Simulation summary

hexagonal La2O3 (space group P-3m1), +0.75% uniaxial strain along [1-100] / r²SCAN / strain energy E_s: 0.251 meV per atom / uniaxial tensile stress (negative in compression): 0.643 GPa